compound & case & theory & remark & result \\
\hline
the reaction AlH3(N(CH3)3)* → AlH3* + N(CH3)3* on Al/Sc-terminated Al3Sc(111) precovered with 3.0 (Cp) per nm² & 2.03 nm² cell & rev-vdW-DF2 & this method missed its lab check on clean surfaces' barriers; the surface itself rearranges; may include a further rebuilding of the surface; no saddle was found on the path & E$_{a}$ along the proposed path (from the adsorbed reactant) 0.61 eV \\
the reaction Al(CH3CH(CH2)CH3)(Cp)* → Al(CH3CH(CH2)CH3)* + (Cp)* on Al-terminated Ni2Al3(10-11) & - & RPBE//rev-vdW-DF2 & no saddle, as the path falls straight to the products & E$_{a}$ along the proposed path (from the adsorbed reactant) 0.07 eV \\
the reaction Al(CH3)3* → Al(CH3)2* + CH3* on Al-terminated Al3Ta(110) precovered with 17.9 Ta per nm² & 1.4 nm² cell & r2SCAN+rVV10//rev-vdW-DF2 & the same calculation in rev-vdW-DF2 missed its lab check on clean surfaces' barriers; an adsorbed state may be short-lived; it may split as it lands; no saddle, as the path falls straight to the products & E$_{a}$ along the proposed path (from the adsorbed reactant) 0.24 eV \\
the reaction Al(CH3CH(CH2)CH3)(CH3)* → Al(CH3CH(CH2)CH3)* + CH3* on Al-terminated D023-ZrAl3(110) & - & optB88-vdW//rev-vdW-DF2 & the same calculation in rev-vdW-DF2 missed its lab check; no saddle, as the path falls straight to the products; the top lies below the separated reactants or products & E$_{a}$ along the proposed path (from the adsorbed reactant) -0.02 eV \\
surface reaction SiIN(C(CH$_{3}$)(NCH(CH$_{3}$)$_{2}$))(CH(CH$_{3}$)$_{2}$)(ads) → iPr-amd(ads) + SiI(ads) on the Co/Si termination of CoSi$_{2}$(110) & iPr-amd: N,N'-diisopropylacetamidinate & optB88-vdW//rev-vdW-DF2 & the same calculation in rev-vdW-DF2 missed its lab check; no saddle, as the path falls straight to the products & E$_{a}$ along the proposed path (from the adsorbed reactant) 0.32 eV \\
the reaction Cu(hfac)(vtms)* → Cu(hfac)* + vtms* on Al-terminated θ-CuAl2(001) precovered with 5.5 C2H5 per nm² & 1.83 nm² cell, hfac: hexafluoroacetylacetonate, vtms: vinyltrimethylsilane, SiC5H12 & rev-vdW-DF2 & this method missed its lab check on clean surfaces' barriers; the surface itself rearranges; it may split as it lands; no saddle was found on the path & E$_{a}$ along the proposed path (from the adsorbed reactant) 1.22 eV \\
SiH$_{4}$* decomposition to SiH$_{3}$* and H* on the (110) face of molybdenum carrying 2.3 acetylacetonate groups per square nanometer & 1.75 nm² cell, acac: acetylacetonate & RPBE//rev-vdW-DF2 & an adsorbed state may be short-lived; it may split as it lands; the layer has a lower arrangement that the search missed; no saddle, as the path falls straight to the products & E$_{a}$ along the proposed path (from the adsorbed reactant) 0.03 eV \\
elementary step RuCl2(CO)3* → RuCl(CO)3* + Cl* on RuAl(100) (Al termination) with CH3CH(CH2)CH3 pre-adsorbed at 1.9 per nm² & 1.07 nm² cell & r2SCAN+rVV10//rev-vdW-DF2 & the same calculation in rev-vdW-DF2 missed its lab check on clean surfaces' barriers; it may split as it lands; no saddle was found on the path & E$_{a}$ along the proposed path (from the adsorbed reactant) 0.14 eV \\
the reaction HI* → H* + I* on Rh(111) precovered with 11.9 F per nm² & 1.01 nm² cell & optB88-vdW//rev-vdW-DF2 & the same calculation in rev-vdW-DF2 missed its lab check on clean surfaces' barriers; an adsorbed state may be short-lived; no saddle, as the path falls straight to the products & E$_{a}$ along the proposed path (from the adsorbed reactant) 0.12 eV \\
reaction Ni(iPr-dad)2* → Ni(iPr-dad)* + iPr-dad* on Al/Ni-terminated NiAl(110) precovered with 12.2 Al per nm² & 1.64 nm² cell, iPr-dad: 1,4-diisopropyl-1,4-diazabutadiene & optB88-vdW//rev-vdW-DF2 & the same calculation in rev-vdW-DF2 missed its lab check on clean surfaces' barriers; the barrier may be too high, as the path starts above the reactants' lowest state; no saddle was found on the path & E$_{a}$ along the proposed path (from the adsorbed reactant) 1.62 eV; top of the proposed energy profile, with the gas-phase reactant as the zero of energy 0.24 eV \\
reaction AlCl3* → AlCl2* + Cl* on Al-terminated γ-TiAl(110) precovered with 8.8 CH3 per nm² & cell cross-section 1.37 nm^2 & r2SCAN+rVV10//rev-vdW-DF2 & the same calculation in rev-vdW-DF2 missed its lab check on clean surfaces' barriers; the surface itself rearranges; the layer rearranges into a lower form than its reference; the layer has a lower arrangement that the search missed; counts from the reactant's rearranged layer; the search may have missed a lower arrangement of the layer; may include a further rebuilding of the surface; the layer is metastable; no saddle, and the path may rise further; the slab's lower magnetic state isn't used & E$_{a}$ along the proposed path (from the adsorbed reactant) 0.10 eV \\
the reaction SiH3Cl* → SiH2Cl* + H* on Si-terminated NbSi2(10-12) precovered with 7.8 CH3O per nm² & 1.53 nm² cell & RPBE//rev-vdW-DF2 & the surface itself rearranges; an adsorbed state may be short-lived; it may split as it lands; the layer rearranges into a higher form than its reference, and a lower one may exist; the barrier may be far too high, as the top wasn't joined to the reactant; no saddle, as the path falls straight to the products; the reactant is unbound in this method, so this means little & E$_{a}$ along the proposed path (from the adsorbed reactant) 1.82 eV \\
dissociation of Mo((CH$_{3}$)$_{3}$CN)2* into Mo((CH$_{3}$)$_{3}$CN)* and (CH$_{3}$)$_{3}$CN* on Si-terminated Mo$_{5}$Si$_{3}$(110) & - & RPBE//rev-vdW-DF2 & no saddle, as the path falls straight to the products & E$_{a}$ along the proposed path (from the adsorbed reactant) 0.03 eV \\
dissociation of adsorbed cyclo[CH(SiCl$_{3}$)CHCHCHCH] into adsorbed Cp and adsorbed SiCl$_{3}$ on Sc/Si-terminated ScSi(010), with axes c < a < b & - & optB88-vdW//rev-vdW-DF2 & the same calculation in rev-vdW-DF2 missed its lab check; no saddle was found on the path & E$_{a}$ along the proposed path (from the adsorbed reactant) 0.00 eV; top of the proposed energy profile, with the gas-phase reactant as the zero of energy -2.00 eV \\
the reaction SiH3SiH2SiH2* → SiH2SiH2* + SiH3* on Si-terminated HfSi(210) (axes b < c < a) & - & optB88-vdW//rev-vdW-DF2 & the same calculation in rev-vdW-DF2 missed its lab check; an adsorbate has partly split; no saddle was found on the path & E$_{a}$ along the proposed path (from the adsorbed reactant) 0.47 eV \\
I elimination from adsorbed SiBrI$_{3}$ to adsorbed SiBrI$_{2}$ on Si-terminated ZrSi$_{2}$(021) (lattice axes c < a < b) & - & optB88-vdW//rev-vdW-DF2 & the same calculation in rev-vdW-DF2 missed its lab check; an adsorbed state has a lower form, perhaps behind a barrier; no saddle, as the path falls straight to the products; the top lies below the separated reactants or products & E$_{a}$ along the proposed path (from the adsorbed reactant) -0.07 eV \\